Simulation summary

compound; symmetry; functional; result
rhombohedral ScNa2KBr6; #146; r²SCAN+rVV10; "absolute value of eQV_zz/h at the scandium nucleus 1.20 MHz; highest pure quadrupole resonance frequency of scandium 0.258 MHz"
monoclinic C10H11NO8Zn; #4; r²SCAN+rVV10; "absolute value of eQV_zz/h at the zinc nucleus 12.3 MHz; highest pure quadrupole resonance frequency of zinc 3.50 MHz"
CuAu12Al6; R-3; DFT (r2SCAN); "absolute value of eQV_zz/h at the aluminum nucleus 6.54 MHz; highest pure quadrupole resonance frequency of aluminum 1.80 MHz"
Sc2Fe5CoB2; P4/mbm; DFT (r2SCAN); "absolute value of eQV_zz/h at the cobalt nucleus 6.35 MHz; highest pure quadrupole resonance frequency of cobalt 1.36 MHz; EFG Vzz (B) -0.20 ×10²¹ V/m²; boron electric field gradient (EFG) asymmetry parameter 0.00; absolute value of eQV_zz/h at the boron nucleus 0.200 MHz; highest pure quadrupole resonance frequency of boron 0.100 MHz"
orthorhombic Ca3LiP2H; #62; DFT (r2SCAN); "absolute value of eQV_zz/h at the hydrogen nucleus 0.0033 MHz; highest pure quadrupole resonance frequency of hydrogen 0.0031 MHz"
tetragonal MnSr2TeO6; #87; r²SCAN+U; "absolute value of eQV_zz/h at the manganese nucleus 5.86 MHz; highest pure quadrupole resonance frequency of manganese 1.76 MHz; EFG Vzz (Te) 0.88 ×10²¹ V/m²; tellurium electric field gradient (EFG) asymmetry parameter 0.00"
tetragonal Al3InZn4Ca2; #115; DFT (r2SCAN); "absolute value of eQV_zz/h at the indium nucleus 72.6 MHz; highest pure quadrupole resonance frequency of indium 12.1 MHz"
tetragonal In3I2Cl; #139; r²SCAN+rVV10; "absolute value of eQV_zz/h at the chlorine nucleus 0.130 MHz; highest pure quadrupole resonance frequency of chlorine 0.065 MHz"
Rb2TiBr2Cl4; I4/mmm; r²SCAN+rVV10; "absolute value of eQV_zz/h at the titanium nucleus 12.2 MHz; highest pure quadrupole resonance frequency of titanium 2.61 MHz; EFG Vzz (Br) 18.1 ×10²¹ V/m²; bromine electric field gradient (EFG) asymmetry parameter 0.00; absolute value of eQV_zz/h at the bromine nucleus 135 MHz; highest pure quadrupole resonance frequency of bromine 67.5 MHz"
La2TiP2N6; R-3m; DFT (r2SCAN); "absolute value of eQV_zz/h at the titanium nucleus 0.700 MHz; highest pure quadrupole resonance frequency of titanium 0.150 MHz; EFG Vzz (P) -2.07 ×10²¹ V/m²; phosphorus electric field gradient (EFG) asymmetry parameter 0.00; EFG Vzz (N) 1.41 ×10²¹ V/m²; nitrogen electric field gradient (EFG) asymmetry parameter 0.29"
tetragonal Au2La2Sr; #127; DFT (r2SCAN); "absolute value of eQV_zz/h at the lanthanum nucleus 32.6 MHz; highest pure quadrupole resonance frequency of lanthanum 6.75 MHz"
monoclinic Ga2LaBr5; #15; r²SCAN+rVV10; "absolute value of eQV_zz/h at the gallium nucleus 8.22 MHz; highest pure quadrupole resonance frequency of gallium 4.26 MHz"